Q: What does HSE06 give for wurtzite Zn0.67Mg0.33O with Ga on 8.33% of the cation sites and compensating vacancies on 4.17% of the cation sites (stress-free, one quasi-random Zn26Mg16Ga4O48 cell) (remark: the same calculation in r2SCAN+rVV10 missed its lab check)?
A: The ε∞ (E ⊥ c) is 3.27 and the ε_∞ parallel to c is 3.32.

Task: estimate the r2SCAN result for Zn-Ge co-doped wurtzite GaN with 25% Zn and 25% Ge on the cation sites (σ = 0, single SQS configuration, Ga24Zn12Ge12N48) (remark: the same calculation in r2SCAN+rVV10 missed its lab check).
Answer: ε∞ (E ⊥ c) 5.76 and ε_∞ parallel to c 5.96

Q: What does LDA give for Mg-Sn co-doped wurtzite GaN with 16.7% Mg and 16.7% Sn on the cation sites (σ = 0, single SQS configuration, Ga32Mg8Sn8N48) (remark: the same calculation in r2SCAN+rVV10 missed its lab check)?
A: The ε∞ (E ⊥ c) is 6.15 and the ε_∞ parallel to c is 6.39.

Q: What does LDA give for wurtzite GaN with Ca on 4.17% of the cation sites and Ge on 4.17% of the cation sites (stress-free, one quasi-random Ga44Ca2Ge2N48 cell) (remark: the same calculation in r2SCAN+rVV10 missed its lab check)?
A: The ε∞ (E ⊥ c) is 5.73 and the ε_∞ parallel to c is 5.88.

Q: What does r2SCAN give for Sr-Sn co-doped wurtzite AlN with 25% Sr and 25% Sn on the cation sites (σ = 0, single SQS configuration, Al24Sr12Sn12N48) (remark: the same calculation in r2SCAN+rVV10 missed its lab check; the gap is narrow, which makes responses unsure)?
A: The ε∞ (E ⊥ c) is 5.56 and the ε_∞ parallel to c is 5.78.

Task: estimate the r2SCAN result for wurtzite-structure ZnO with 4.17% cation-site occupancy by cerium and 4.17% charge-compensating metal-site vacancies (σ = 0, single SQS configuration, Zn44Ce2O48) (remark: the same calculation in r2SCAN+rVV10 missed its lab check).
Answer: ε∞ (E ⊥ c) 4.36 and ε_∞ parallel to c 4.48

Q: What does r2SCAN give for Ca-doped wurtzite ZnO with Ca on 25% of cation sites ((0001) film, ε_xx = ε_yy = -2%, single SQS cell (Zn36Ca12O48)) (remark: the same calculation in r2SCAN+rVV10 missed its lab check)?
A: The ε∞ (E ⊥ c) is 3.88 and the ε_∞ parallel to c is 3.95.